Within r2SCAN meta-GGA, Ti3Au2N2 (P-3m1) is found to have a total magnetic moment per atom of 0.17 μB/atom.

Within r2SCAN meta-GGA, a neutral vacant Se site in SrPdSe (Cmcm) (Se-rich regime) is found to have an E_f of 3.54 eV.